Calculations on tungsten interstitial in amorphous Si₃N₄ (charge +4 e, most stable site in each amorphous cell, cell-averaged) with r²SCAN (remark: a learned potential made the glass; the guest binds to a flaw of the glass in some cells) yield a QTAIM charge of W of 2.02 e and a M_tot of 1.5 μ_B.
With rev-vdW-DF2//r2SCAN+rVV10, we obtain for the reaction Ge-H* + SiH(NMe2)3 → Ge-NMe2* + SiH2(NMe2)2 (ligand's swap with surface hydrogen) on Ge(100) (2×1) surface with two H per dimer, one on each dimer atom (surface cell area 1.28 nm²) (remark: not checked against measurements) a pre-reaction adsorption energy, negative when bound of -0.52 eV, a reaction energy with both reactants and products at infinite separation of 0.55 eV, an energy of the separated products relative to the separated reactants, at the best site found of 0.47 eV, a reaction energy from separated reactants to adsorbed products, before desorption of 0.09 eV and an E_des of the gaseous product of 0.46 eV.
Calculations on a Zn atom (bonded to 4 O; 2.93 Å from the defect) at interstitial H (charge -1; as a hydroxyl; nearest metals Zn at 2.5 Å, In at 2.8 Å, Zn at 2.9 Å, Zn at 3.1 Å and In at 3.1 Å) in amorphous In-Zn-O with In:Zn = 1:2 with LAK on r2SCAN geometries (remark: such values missed their lab check; a learned potential made the glass; it may ionize in a larger cell; metals trap two of the electrons, and in HSE06 such forms are almost never as stable as charge +1; the sign means little, as η is near 1) yield a C_Q (e²qQ/h) of ⁶⁷Zn of 14.3 MHz.
Calculations on the aqueous conversion of [La(C3H3O4)(H2O)8]²⁺ (tricapped trigonal prismatic, singlet, ligand bound by 1 carboxyl O, protonated at carboxyl O) to [La(C3H3O4)(H2O)7]²⁺ (capped square antiprismatic, singlet, ligand bound by 2 carboxyl O, protonated at carboxyl O) (balanced by liquid water; ligand, in any protonation state: malonate) with LC-ωPBE-D3(BJ)/SMD//B3LYP-D4 with no outer waters (remark: not checked against measurements) yield a Gibbs energy change under standard-state conditions at 25 °C of -11.8 kJ/mol.
With r²SCAN, we obtain for an NbOI2-type monolayer of NbOFCl (Cl and F on alternate bridges, with the metals paired across Cl) (relaxed from a polar start) (remark: not checked against measurements; another form is lower than the polar one) a cell length along the metal-oxygen chain axis of 3.868 Å, a lattice constant along the halide-bridged axis of 6.249 Å, a thickness between the outermost atomic planes of 3.89 Å, a M–M bond alternation across the halogen bridges, long minus short of 0.409 Å, a 2D electric polarization in the plane of the sheet of 153 pC/m and a metal-ion effective charge averaged over its polar off-centering of 9.8 e.
With binary-encounter-Bethe (BEB) theory on Hartree-Fock orbitals with an ωB97M-V threshold, we obtain for gaseous PF4 (name: phosphorus tetrafluoride) (remark: this method missed its lab check) a peak electron-impact total ionization cross section (TICS) of 5.97 Å².
Calculations on a freestanding 1.09 nm (112) film of NbP (space group I4₁md) (10-atomic-layer slab with inequivalent surfaces, ordered O overlayer adsorbed on the Nb-terminated top at a coverage of 3.4 atoms nm⁻², current in the [111̄] direction at 300 K) with PBEsol on rescaled r2SCAN geometries (remark: not checked against measurements) yield a ballistic conductance per unit width for a Fermi level shift of -0.2 eV of 1.75 G₀/nm, a ballistic conductance per unit width for a Fermi level shift of -0.1 eV of 2.30 G₀/nm, a ballistic conductance per unit width for a Fermi level shift of +0.1 eV of 2.14 G₀/nm and a ballistic conductance per unit width for a Fermi level shift of +0.2 eV of 2.81 G₀/nm.
Calculations on the gas-to-solid reaction forming one TiSi₂(s) from TiCl₄(g) and 8 SiH₃Cl(g), with 6 SiH₂Cl₂(g) and 6 H₂(g) as by-products with r2SCAN+rVV10//rev-vdW-DF2 (remark: this method missed its lab check, putting depositions too far uphill) yield a ΔEel for the reaction of -0.65 eV, a reaction Gibbs energy at 200 °C with all gaseous species at partial pressures of 1 bar of -2.09 eV, a reaction Gibbs energy at 300 °C with all gaseous species at partial pressures of 1 bar of -2.36 eV and a reaction Gibbs energy at 400 °C with all gaseous species at partial pressures of 1 bar of -2.63 eV.
With ωB97M-V/SMD//B3LYP-D4 with no outer waters, we obtain for [Hf(C₆H₄O₂)₂(H₂O)₃] (solvent: water) (distorted pentagonal bipyramidal, singlet, ligand bound by 4 phenolic O; ligand, in any protonation state: catecholate) a HOMO level of -7.624 eV, a LUMO eigenvalue (state may have diffuse character) of 0.594 eV, a ΔG_solv (implicit solvent) of -226.2 kJ/mol and a dipole moment of 17.25 D.
With r²SCAN, we obtain for an O atom (bonded to 1 In and 2 Ga; 3.29 Å from the defect) at interstitial H (charge +1; as a hydroxyl; nearest metals Ga at 2.5 Å, Zn at 2.5 Å, Zn at 2.6 Å, In at 2.8 Å and Ga at 3.0 Å) in In-Ga-Zn oxide (amorphous, 1:2:1 metal atomic ratio) (remark: such values missed their lab check; a learned potential made the glass) a ¹⁷O QCC (C_Q) of 5.45 MHz and a η (EFG) of 0.43.
Calculations on the metal atom (of those within 4 Å) whose 1s level changes most at an O vacancy (charge +2) in In₂O₃ with an amorphous structure with LAK ΔSCF on r2SCAN geometries (remark: not checked against measurements; a learned potential made the glass; without the cell's charged background, about 0.2 eV higher per unit of positive charge; some sites aren't minima in HSE06; some sites include a lasting rearrangement of the glass) yield a mean In 3d core-level binding-energy shift over 29 In sites (relative to the In mean in the defect-free film) of 0.36 eV, a minimum In 3d core-level binding-energy shift over 29 In sites (relative to the In mean in the defect-free film) of -0.19 eV, a ΔBE(In 3d) relative to the In mean in the defect-free film (max of 29 In sites) of 0.85 eV, a ΔEB(In 3d) relative to the In average in the defect-free film (mean of the 6 sites coordinated to 4 O) of 0.42 eV and a ΔEB(In 3d) relative to the In average in the defect-free film (mean of the 21 sites coordinated to 5 O) of 0.33 eV.
With TASK on r2SCAN+rVV10 geometries, we obtain for HfS₂ in space group P-3m1 doped to 3.1×10²⁰ cm⁻³ with V on the Hf sublattice (2.08% of sites) (ordered uncharged dopants in a bulk layered crystal, r2SCAN+rVV10-optimized lattice of the undoped material, spin-orbit effects ignored) (remark: not checked against measurements; one dopant per cell can't show mixed charge states) a host-band free-carrier density normalised to the dopant density of 0.00.
With TASK on r2SCAN geometries, we obtain for AlP (F-43m) with S on 6.25% of the P sites (1.5×10²¹ cm⁻³) (periodic array of neutral dopants, at the undoped r2SCAN lattice, no spin-orbit coupling) (remark: not checked against measurements) a shift of the valence band maximum on doping, referenced to the host atomic cores of -0.115 eV, a Bloch spectral weight of the VB edge of 95 %, a fraction of the valence band edge state on sulfur of 1.5 %, an EC(doped) − EC(undoped) with the host cores aligned of -0.122 eV, a Bloch spectral weight of the CB edge of 99 % and a S contribution to the conduction band minimum of 3.7 %.
With r²SCAN, we obtain for the 12 non-hydroxyl O atoms (those within 4 Å of the defect) at interstitial H (charge +1; as a hydroxyl; nearest metals Ga at 2.4 Å, Ga at 2.4 Å, Ga at 3.0 Å, Ga at 3.1 Å and In at 3.4 Å) in amorphous In-Ga-O with In:Ga = 1:2 (remark: not checked against measurements; a learned potential made the glass; without the cell's charged background, about 0.2 eV higher per unit of positive charge) a mean initial-state O 1s core-level shift (CLS) in binding energy vs. the same atoms without the defect of 0.16 eV.
Calculations on P on C's site next to interstitial O in 4H-SiC (space group P63mc) (4H polytype, charge 0, spin 1/2, on the quasi-cubic site of C, about C1 symmetry, nucleus: Si with 1 O at 1.62 Å and 3 C at 1.85 to 1.89 Å, with the most spin) with HSE06 (remark: this charge is never the stable one; probably depends on the cell's size; sensitive to the k-mesh; the isotropic part lacks core polarization) yield a ²⁹Si A-tensor principal component of least magnitude of -94.8 MHz, a middle principal silicon-29 HFC value by magnitude of -95.0 MHz and a silicon-29 hyperfine interaction along the principal axis of strongest coupling of -141 MHz.
With r²SCAN, we obtain for Ni on Si's site in ZrSiO4 (space group I41/amd) a Ni–O nearest-neighbour bond length for charge -1 of 1.79 Å, a displacement of Ni from the lattice site in charge state -1 of 0.00 Å, a Ni–O nearest-neighbour bond length for charge -2 of 1.84 Å, a displacement of Ni from the lattice site in charge state -2 of 0.12 Å, a Ni–O nearest-neighbour bond length for charge -3 of 1.87 Å and a displacement of Ni from the lattice site in charge state -3 of 0.05 Å.